DFT results

* ZrRu3N4 (Cmmm), at 3 GPa: DFT (r2SCAN) volume 10 Å³ per atom
* SrPdGe3 (I4mm): BEEF-vdW volume 22 Å³ per atom